Ag2AlGaO4 [I-4] by HSE12 (remark: doubtful) → hole mass (harmonic mean over directions) 2.343 m_e
F8KRbSb2 [C2] by HISS+SOC → calculated smallest direct gap 6.325 eV
SrAg5 [P6/mmm] by DFT (LDA) → density of states within about 0.2 eV of the Fermi level 0.413 states/eV per atom
Mg2Pb2SSe3 [P3m1], on the lattice of Mg2Cd2SSe3 by DFT-r2SCAN → lowest optical phonon at the zone centre (negative if imaginary) -39.12 cm⁻¹
InMgPt2 [I4/mmm], +3% biaxial strain in the (001) plane, other dimensions held by DFT-PBEsol (remark: without LO-TO splitting) → highest zone-center phonon frequency 258 cm⁻¹
Al2FeSi [P63/mmc] by PET-OMat-S (machine-learned potential) → formation energy -0.4 eV per atom
N2S3O [Cc] by r²SCAN+D3(BJ) → lowest optical phonon at the zone centre (negative if imaginary) 58.55 cm⁻¹
S2Zr [P63mc], +3% uniaxial strain along [11-20], other dimensions held by HSE06+D3 → mean distance to the nearest neighbour 2.552 Å, shortest distance from Zr to its first shell of neighbours 2.552 Å, longest distance from Zr to its first shell of neighbours 2.576 Å
CsScSeTe [R3m] by PBEsol on HSE06 bands+SOC → electron mobility at 300 K (mean over directions) 37.02 cm²/(V s), electron mobility at 300 K (in the basal plane) 40.67 cm²/(V s), electron mobility at 300 K (along c) 29.71 cm²/(V s), hole mobility at 300 K (mean over directions) 49.65 cm²/(V s), hole mobility at 300 K (in the basal plane) 70.14 cm²/(V s), hole mobility at 300 K (along c) 8.692 cm²/(V s)
AsBa4ISe2 [P2/m] by DFT-r2SCAN → formation energy -2.0 eV per atom
Y4Zr [I4/m] by HISS → volume 32 Å³ per atom
Ag2Cu3Sr [Imm2] by r²SCAN+SOC → volume 18 Å³ per atom
CsInNbTe4Tl [I222] by DFT-PBEsol → lowest optical phonon at the zone centre (negative if imaginary) 17.14 cm⁻¹
CuSe2V [P63mc] by DFT-PBEsol → calculated band gap 0.0 eV
CuSe2Y [C2/m] by SCAN0 → calculated band gap 2.9 eV
Ni2PdPtV2 [Pmm2], -1.5% biaxial strain in the (100) plane by CHGNet 0.3.0 (machine-learned potential) → lowest optical phonon at the zone centre (negative if imaginary) 35.01 cm⁻¹
F4La2S2Sr [I4/mmm] by optPBE-vdW → lowest optical phonon at the zone centre (negative if imaginary) 70.61 cm⁻¹
Cu2LaNi3 [Cmmm] by DFT-PBEsol → resistivity at 300 K 18 μΩ cm
NiSn [P63/mmc] by r²SCAN+rVV10 → density of states within about 0.4 eV of the Fermi level 0.483 states/eV per atom
SiV5 [R-3m] by DFT-PBEsol (remark: doubtful: the cells may differ in a second way, such as a distortion that only some of them made, so their differences needn't come from the stated change) → lowest optical phonon at the zone centre (negative if imaginary) 119.2 cm⁻¹
Hf2MoSiC4 [P3m1], +2.25% uniaxial strain along [1-100], other dimensions held by PET-OMAD-S (machine-learned potential) → lowest optical phonon at the zone centre (negative if imaginary) 50.36 cm⁻¹
Cu3TiZn4 [P4/mmm] by SevenNet-l3i5 (machine-learned potential) (remark: doubtful: it relaxed to a cell whose proportions differ from the given one's by over 8%; without LO-TO splitting) → highest zone-center phonon frequency 234 cm⁻¹
SrLaAuSTe2 [Cmcm] by DFT-HSE06 → calculated smallest direct gap 1.460 eV
CdGeNa2SSe3 [Cm] by DFT-PBEsol → density 4.525 g/cm³, mean distance to the nearest neighbour 2.513 Å, lattice constant a 6.621 Å, lattice constant b 10.61 Å, lattice constant c 6.137 Å, β of the conventional cell 121.6 °
NiAs-type CuSn [P63/mmc], +2.4% biaxial strain in the (10-10) plane by LAK → density of states within about 0.2 eV of the Fermi level 0.315 states/eV per atom, mean Fermi velocity 11.80 10⁵ m/s
Ga3NSb2 [Pmm2] by DFT-r2SCAN → volume 22 Å³ per atom
AsIn4P2Sb [P3m1] by PET-OMat-S (machine-learned potential) → elastic constant C44 15.51 GPa, Poisson's ratio (Hill average) 0.317, Vickers hardness (empirical estimate) 2.964 GPa, longitudinal speed of sound in a polycrystal 3.817 km/s, transverse speed of sound in a polycrystal 1.977 km/s, elastic Debye temperature 212.8 K
BiCdPSi [I212121], +1.2% uniaxial strain along [010] by r²SCAN+D4 → volume 26 Å³ per atom
Pd2AuSn2 [P-3m1] by r²SCAN+SOC → calculated band gap 0.0 eV
HfMg2N4Ti [P2/m] by PET-OMAD-S (machine-learned potential) → bulk modulus 198 GPa
CuPt2W [P4/mmm] by DFT (LDA) → density of states within about 0.2 eV of the Fermi level 0.445 states/eV per atom, mean Fermi velocity 5.611 10⁵ m/s
IrLiSiZr [F-43m] by PET-OMat-S (machine-learned potential) → bulk modulus 159 GPa